Computed values

monoclinic Ag₃Tl₃Te₅Se [Cm] / HSE06 (remark: doubtful: the reference from which the result counts may be unsound) / enthalpy of mixing ΔH_mix from the R3̄m end members AgTlSe₂ and AgTlTe₂: 4.568 meV per atom